DFT results

compound; system; method; remark; shortest axis of the pseudocubic unit cell [angstrom]; intermediate axis length of the pseudocubic unit cell [angstrom]; maximum pseudocubic lattice parameter [angstrom]
antipolar orthorhombic (Pbca) Hf0.5Zr0.5O2 co-doped with 3.12 cat.% La and 3.12 cat.% P; relaxed lattice parameters and positions (zero stress), one Hf15Zr15LaPO64 SQS, no configurational averaging; DFT-LDA; not checked against measurements; 4.985; 5.054; 5.219
Be-doped monoclinic HfO2 (P21/c) with Be on 3.12% of cation sites and charge-compensating vacancies on 1.56% of O sites; lattice-matched to the polar phase's (111) plane under -2% biaxial strain, own minimum-energy orientation, cation disorder from a single Hf31BeO63 SQS; r2SCAN meta-GGA; "not checked against measurements; the monoclinic phase is strongly distorted"; 5.055; 5.135; 5.320
antipolar orthorhombic (Pbca) ZrO2 with Ge on 6.25% of the cation sites and Sn on 6.25% of the cation sites; stress-free, one quasi-random Zr28Ge2Sn2O64 cell; r²SCAN+rVV10; not checked against measurements; 5.021; 5.066; 5.225
La:ZrO2 in the antipolar Pbca phase, 6.25 cation% La, with compensating V_O on 1.56% of O sites; lattice-matched to the polar phase's (111) plane under +3% biaxial strain, own minimum-energy orientation, cation disorder from a single Zr30La2O63 SQS; r2SCAN meta-GGA; not checked against measurements; 5.171; 5.181; 5.354
Y:HfO2 in the antipolar Pbca phase, 6.25 cation% Y, with compensating V_O on 1.56% of O sites; lattice-matched to the polar phase's (111) plane under +3% biaxial strain, own minimum-energy orientation, cation disorder from a single Hf30Y2O63 SQS; DFT (PBEsol); not checked against measurements; 5.111; 5.123; 5.280
ZrO2:Ba (Pca2₁, 6.25% cation-site substitution, 3.12% of O sites vacant for charge balance); lattice-matched to the polar phase's (001) plane under 0% biaxial strain, own minimum-energy orientation, cation disorder from a single Zr30Ba2O62 SQS; r²SCAN+rVV10; not checked against measurements; 5.056; 5.143; 5.315
t-phase Hf0.5Zr0.5O2 (P42/nmc) doped with 12.5% Ta (cation-site basis) and 6.25% N (anion-site basis); relaxed lattice parameters and positions (zero stress), one Hf14Zr14Ta4O60N4 SQS, no configurational averaging; DFT (PBEsol); not checked against measurements; 5.043; 5.071; 5.182
Sc/V co-substituted HfO2 (monoclinic, P21/c) with cation fractions of 9.38% and 9.38%, respectively; relaxed lattice parameters and positions (zero stress), one Hf26Sc3V3O64 SQS, no configurational averaging; r²SCAN+rVV10; not checked against measurements; 5.066; 5.116; 5.296
polar orthorhombic (Pca21) Hf0.5Zr0.5O2 with Be on 3.12% of the cation sites and compensating vacancies on 1.56% of the O sites; clamped to the polar phase's (001) plane at +2% biaxial strain, in its own lowest orientation, one quasi-random Zr16Hf15BeO63 cell; r2SCAN meta-GGA; not checked against measurements; 5.000; 5.150; 5.366
tetragonal (P42/nmc) HfO2 co-doped with 6.25 at.% Al and 3.12 at.% Mo (cation basis); relaxed lattice parameters and positions (zero stress), one Hf29Al2MoO64 SQS, no configurational averaging; r2SCAN meta-GGA; "not checked against measurements; the tetragonal cell is distorted, and is tetragonal only on average"; 5.047; 5.075; 5.253
tetragonal (P42/nmc) Hf0.5Zr0.5O2 with La on 12.5% of the cation sites and Mo on 6.25% of the cation sites; stress-free, one quasi-random Hf13Zr13La4Mo2O64 cell; HSE06 hybrid DFT; "not checked against measurements; the tetragonal cell is distorted, and is tetragonal only on average"; 5.154; 5.154; 5.333
polar Pca2₁ phase of ZrO2 with 6.25 cat.% Al and 6.25 cat.% Ta; lattice-matched to the polar phase's (001) plane under 0% biaxial strain, own minimum-energy orientation, cation disorder from a single Zr28Al2Ta2O64 SQS; DFT-LDA; not checked against measurements; 4.977; 5.006; 5.208
ZrO2:Y (Pca2₁, 12.5% cation-site substitution, 3.12% of O sites vacant for charge balance); lattice-matched to the polar phase's (001) plane under -2% biaxial strain, own minimum-energy orientation, cation disorder from a single Zr28Y4O62 SQS; r2SCAN meta-GGA; not checked against measurements; 5.010; 5.192; 5.334
antipolar Pbca phase of ZrO2 with 6.25% cation-site Y and 3.12% anion-site H substitution; relaxed lattice parameters and positions (zero stress), one Zr30Y2O62H2 SQS, no configurational averaging; DFT (PBEsol); not checked against measurements; 5.034; 5.091; 5.255
tetragonal (P42/nmc) Hf0.5Zr0.5O2 with Mg on 3.12% of the cation sites and Ta on 6.25% of the cation sites; stress-free, one quasi-random Zr15Hf14Ta2MgO64 cell; DFT-LDA; "not checked against measurements; the tetragonal cell is distorted, and is tetragonal only on average"; 5.021; 5.021; 5.115
P42/nmc-phase ZrO2 whose cation sites are 12.5% Tb and whose O sites are 3.12% vacant, the vacancies compensating the dopant; relaxed lattice parameters and positions (zero stress), one Zr28Tb4O62 SQS, no configurational averaging; r²SCAN+rVV10; not checked against measurements; 5.134; 5.135; 5.164
monoclinic (P21/c) HfO2 with Y on 3.12% of the cation sites and P on 3.12% of the cation sites; stress-free, one quasi-random Hf30YPO64 cell; r2SCAN meta-GGA; not checked against measurements; 5.131; 5.170; 5.352
tetragonal (P42/nmc) Hf0.25Zr0.75O2 with Ti on 6.25% of the cation sites; stress-free, one quasi-random Zr23Hf7Ti2O64 cell; r2SCAN meta-GGA; not checked against measurements; 5.075; 5.077; 5.232
non-polar Pbcn phase of HfO2 with 6.25% of the cations replaced by Ti; lattice-matched to the polar phase's (001) plane under +2% biaxial strain, own minimum-energy orientation, cation disorder from a single Hf30Ti2O64 SQS; r²SCAN+rVV10; not checked against measurements; 5.098; 5.326; 5.505
antipolar orthorhombic (Pbca) ZrO2 with Sc on 12.5% of the cation sites and compensating vacancies on 3.12% of the O sites; clamped to the polar phase's (001) plane at +2% biaxial strain, in its own lowest orientation, one quasi-random Zr28Sc4O62 cell; r²SCAN+rVV10; not checked against measurements; 4.975; 5.165; 5.336
polar orthorhombic (Pca21) HfO2 with Ti on 12.5% of the cation sites; clamped to the polar phase's (001) plane at +2% biaxial strain, in its own lowest orientation, one quasi-random Hf28Ti4O64 cell; DFT (PBEsol); not checked against measurements; 4.937; 5.077; 5.312
antipolar orthorhombic (Pbca) ZrO2 co-doped with 12.5 cat.% La and 6.25 cat.% W; relaxed lattice parameters and positions (zero stress), one Zr26La4W2O64 SQS, no configurational averaging; r²SCAN+rVV10; not checked against measurements; 5.115; 5.153; 5.320
P42/nmc-phase Hf0.25Zr0.75O2 whose cation sites are 6.25% Y and whose O sites are 1.56% vacant, the vacancies compensating the dopant; relaxed lattice parameters and positions (zero stress), one Zr23Hf7Y2O63 SQS, no configurational averaging; r2SCAN meta-GGA; -; 5.101; 5.107; 5.201
monoclinic (P21/c) ZrO2 with N on 1.56% of the anion sites and Cl on 1.56% of the anion sites; stress-free, Zr32O62NCl cell; DFT (PBEsol); not checked against measurements; 5.140; 5.238; 5.282